Density: calculated and measured

hexagonal Ta5Si3. Calculations give 12.7 g/cm³ with PBE, 13.03 g/cm³ with PBEsol and 12.9 g/cm³ with r2SCAN. Measurements give 13.06 g/cm³ (hexagonal, theoretical density).

tetragonal Cu2HgI4. Calculations give 6.08 g/cm³ with r²SCAN+D4, 5.933 g/cm³ with r2SCAN, 5.669 g/cm³ with PBE, 6.18 g/cm³ with r²SCAN+rVV10 and 5.761 g/cm³ with HSE06. In the lab it is 6.009 g/cm³ and 6.116 g/cm³ (tetragonal (red)).

Er3Ga5O12 (Ia-3d). Calculations give 7.62 g/cm³ with r2SCAN and 7.77 g/cm³ with HSE06+D3. Measurements give 7.49 g/cm³ (garnet).

c-Zr3N4 (I-43d). Calculations give 7.04 g/cm³ with r2SCAN, 7.02 g/cm³ with PBE, 7.16 g/cm³ with HSE06, 7.09 g/cm³ with r²SCAN+rVV10 and 7.263 g/cm³ with PBEsol. Experiment gives 7.15 g/cm³ (cubic (c-Zr3N4)).

D8m Cr5Si3. Calculations give 5.86 g/cm³ with r2SCAN, 6.07 g/cm³ with PBE and 6.25 g/cm³ with PBEsol. Experiment gives 5.84 g/cm³ (tetragonal) and 5.9 g/cm³ (tetragonal, from X-rays).

Eu2O2S (P-3m1). Calculations give 7.21 g/cm³ with PBEsol, 7.04 g/cm³ with r²SCAN+rVV10 and 6.95 g/cm³ with r2SCAN. Measurements give 7.04 g/cm³ (hexagonal).

ordered spinel LiAl5O8. Calculations give 3.64 g/cm³ with HSE06 and 3.63 g/cm³ with r2SCAN. Measurements give 3.61 g/cm³ (zeta alumina, cubic).

SiO2 (C2221). Calculations give 2.23 g/cm³ with r²SCAN0, 2.23 g/cm³ with r2SCAN and 2.256 g/cm³ with LDA. In the lab it is 2.26 g/cm³ (α-tridymite).

Te4O9 (R-3). Calculations give 5.92 g/cm³ with r²SCAN+D4, 5.98 g/cm³ with r²SCAN+rVV10, 5.94 g/cm³ with r²SCAN+D3(BJ), 6.08 g/cm³ with HSE06+D3 and 5.75 g/cm³ with r2SCAN. In the lab it is 5.9 g/cm³ (single crystal).

flinkite (Mn3(AsO4)(OH)4). Calculations give 3.69 g/cm³ with r²SCAN+U. In the lab it is 3.87 g/cm³ (flinkite, given as specific gravity), 3.76 g/cm³ (flinkite, single crystal, calculated from X-ray cell) and 3.78 g/cm³ (flinkite).

CuMn2O4 (Fd-3m). Calculations give 5.62 g/cm³ with PBE. Experiment gives 5270 kg/m³, or 5.27 g/cm³.

RuPS (P21/c). Calculations give 6.01 g/cm³ with r²SCAN+rVV10, 6.04 g/cm³ with r2SCAN, 6.178 g/cm³ with PBEsol, 6.177 g/cm³ with HSE06 and 5.91 g/cm³ with PBE. In the lab it is 6.04 g/cm³ (arsenopyrite type, 298 K, X-ray density).